{"formula": "Sn at the coincidence interface of Cu(111) with two sheets of 2H-MoS2", "case": "solute replacing Cu, d = 3.1 Å from the interface plane, solute density 1/1.04 nm⁻², coincidence cell 19:12, twist 6.6°, ε(MoS2) = -0.2%, -0.2%", "xc": "r2SCAN+rVV10", "remark": "not checked against measurements; an idealized interface, with no sites tried inside the MoS2", "energy change on moving the solute from a substitutional site in bulk Cu to the segregation site [eV]": 0.09}
{"formula": "Ba4Hf3O10 (Ruddlesden-Popper)", "case": "(001) film strained biaxially by +2%, Cmce symmetry", "xc": "DFT-PBEsol", "remark": "not checked against measurements; functionals give different space groups", "lowest optical phonon frequency at q = 0 (34-atom cell, no non-analytic correction) [1/cm]": 37, "Gamma-point frequency of the top optical branch (34-atom cell, nonanalytic term omitted) [1/cm]": 773}
{"formula": "Au diffusion along the coincidence interface of Cu(111) with Ti-terminated TiN(111)", "case": "matched at 4:3 surface cells, rotated by 30°, TiN strained by -2.4% and -2.4%", "xc": "RPBE", "remark": "the same calculation in r2SCAN missed its lab check; an idealized interface; may depend on the cell's width", "activation energy in the easiest direction minus the bulk value [eV]": -0.26, "activation energy in the easiest direction minus the bulk value, plus the segregation energy [eV]": -0.52}
{"formula": "amorphous HfO2 with 6.7 F atoms/nm²", "case": "surface F atom (bonded to Si of the adsorbate; 1.9 Å below the adsorbate-free surface's top heavy atom) beside reacted Si2Cl6 (split into Cl5FSi2 (with F from the slab, on Hf) and Cl (on Hf)), surface coverage 0.84 nm⁻²", "xc": "r2SCAN+rVV10", "remark": "one small patch, and a learned potential made the glass; the surface is metastable, as it has a lower form; other products may be lower", "fluorine–silicon bond distance to the adsorbate [Å]": 1.60}
{"formula": "Si–Si bond oxidation by H2O2 in the presence of HF in water (SiHF2-SiH3 cluster model of Si)", "case": "nonconcerted oxidation, 3 additional explicit H₂O, 1 M preformed etchant complex", "xc": "ωB97M-V/C-PCM//B3LYP-D4", "remark": "this method missed its lab check", "largest free energy barrier at 25 °C measured from the reactants or any preceding minimum [kJ mol⁻¹]": 68.9, "log10 of the Eyring rate constant per bond (s⁻¹) at 25 °C and 1 M preassociated etchant": 0.7}
{"formula": "ZrN(100), bare before modification, with each of 2.4 N per nm² replaced by 3 F", "case": "reaction N(surface) + 3/2 F2(g) → 3 F(surface) + 1/2 N2(g), 0.84 nm² slab cell", "xc": "r2SCAN+rVV10", "remark": "not checked against measurements", "average reaction energy from zero to this coverage [eV]": -12.16}
{"formula": "gaseous RhI(CO)2", "case": "name: dicarbonyliodorhodium", "xc": "G0W0@ωB97X-D3(BJ)//ωB97X-D3(BJ)", "remark": "not checked against measurements", "electron binding energy of occupied level 13, numbered downward from the highest with degenerate levels taken together [eV]": 20.5, "electron binding energy of occupied level 14, numbered downward from the highest with degenerate levels taken together [eV]": 35.8}
{"formula": "cubic diamond (C)", "case": "selenium substitutional (Se_C), charge +1, spin 1/2, about Cs symmetry, nucleus: C with 3 C at 1.49 to 1.54 Å and 1 Se at 1.80 Å, 1.8 Å from the atom with the most spin, mean of 2 alike", "xc": "DFT-HSE06", "A_iso(¹³C) [MHz]": 88.8, "axial component b of the carbon-13 hyperfine tensor (A∥ = a + 2b) [MHz]": 15.8, "site spin magnetisation (Voronoi-cell integration) [electrons]": 0.135, "s-orbital spin population in the atom's PAW sphere [electrons]": 0.014, "integrated p spin density inside the atomic PAW sphere [electrons]": 0.081}
{"formula": "α-Al2O3", "case": "zinc-nitrogen pair (Zn_Al–N_O), charge 0, spin 1, about C1 symmetry, nucleus: Al with 5 O at 1.84 to 1.97 Å and 1 N at 1.90 Å, 1.9 Å from the atom with the most spin", "xc": "DFT-HSE06", "quadrupole coupling constant C_Q(²⁷Al) [MHz]": -4.46, "electric field gradient asymmetry parameter": 0.35, "site spin magnetisation (Voronoi-cell integration) [electrons]": -0.004, "s-orbital spin population in the atom's PAW sphere [electrons]": -0.005, "integrated p spin density inside the atomic PAW sphere [electrons]": -0.007, "N_d↑ − N_d↓ in the atom's PAW sphere [electrons]": 0.001}
{"formula": "3C-SiC", "case": "boron-aluminum pair (B_C–Al_Si), 3C polytype, charge -1, spin 1/2, about C3v symmetry, nucleus: Si with 4 C at 1.87 to 1.89 Å, 4.66 Å from the atom with the most spin, mean of 3 alike", "xc": "PBEsol on HSE06 geometries", "site spin magnetisation (Voronoi-cell integration) [electrons]": 0.007}
{"formula": "AlN(10-10) passivated with one NH2 group on every outermost Al and one H atom on every outermost N", "case": "band of the bend of NH bonded to three Al (the 3rd highest in wavenumber of 3 such; 2 modes per cell) at the reacting site after the step N-H* + N-Hf(NH2)3* → (N)2Hf(NH2)2* + NH3 (earlier: HfCl4 binds at N-H and loses Cl as HCl, then NH3 replaces the grafted group's Cl with NH2, releasing HCl (three times)), 0.9 nm² per periodic cell", "xc": "DFT-PBEsol", "remark": "not checked against measurements; the product may have lower forms", "IR intensity per cell with the field normal to the surface [km/mol]": 41}
{"formula": "clean Ge(001)-2×1", "case": "reaction SiHCl3(g) → SiCl3* + H* (dissociative adsorption; SiCl3 goes to the Sn atom and H to the Ge atom) at the two atoms of one dimer (bare Ge and bare Sn), 2.56 nm² cell", "xc": "rev-vdW-DF2//r2SCAN+rVV10", "remark": "r2SCAN+rVV10 missed its lab check on barriers", "activation barrier relative to the adsorbed state [eV]": 0.85, "transition state energy with respect to the isolated reactants [eV]": 0.46, "reverse barrier [eV]": 1.53, "overall reaction barrier, maximum energy rise from any state to a subsequent state [eV]": 0.85}